Calculations on cubic MnCuCoAl intermetallic in F-43m with HSE (remark: without LO-TO splitting) yield a highest optical phonon frequency at Γ of 287 cm-1.
Calculations on monoclinic FeCo6Pt7 intermetallic in C2/m ((001)-plane biaxial strain: +1%) with GGA-PBEsol yield a density of states within about 0.4 eV of the Fermi energy of 1.129 states/eV per atom, a spin polarisation near the Fermi level of -53.69 %, a largest atomic spin magnetic moment of 2.934 Bohr magnetons, an E(ε) − E(0) of 3.002 meV atom⁻¹ and a ⟨σ∥⟩ (tension positive) of 3.728 GPa.
Calculations on Kr in P63/mmc (+1% uniaxial strain along [1-100]) with rVV10 (remark: without LO-TO splitting) yield a highest optical phonon frequency at Γ of 65 cm-1.
With r2SCAN+rVV10, we obtain for hexagonal hafnium cobalt sulfide (Hf6CoS2) in P-62m a volume of 17 A^3/atom.
With SOGGA11, we obtain for HgSnSeTe in Amm2 (remark: doubtful) a ⟨vF⟩ of 9.009 10⁵ m/s.
Calculations on gamma-Mg2GeO4 (at 2.5 GPa) with WC yield an electron effective mass m* of 0.31 m0.
With LDA, we obtain for brookite TiO2 in Pbca ([001], [010] shear strain component = +3.38%) a calculated E_gap of 2.3 eV. In experiments on unstrained TiO2 (brookite, Pbca), the band gap is 3.2 eV (direct).
Calculations on tetragonal calcium magnesium gold nitride (Ca2MgAuN) in P4/mmm with SevenNet-l3i5 (machine-learned potential) yield a bulk modulus B of 59 GPa.
With CHGNet 0.3.0 (machine-learned potential), we obtain for KLaS2 in R-3m a bulk modulus B of 35 GPa.
With LDA, we obtain for monoclinic magnesium silver aluminum selenide (MgAgAlSe3) in Cm an orientationally averaged effective hole mass (harmonic average) of 0.911 m0.
Calculations on Fr2SnH6 in P-3m1 with GGA-PBEsol yield a bulk modulus B of 17 GPa.
Calculations on HfSiO4 in Cmmm with AM05 yield an orientationally averaged effective hole mass (harmonic average) of 1.655 m0.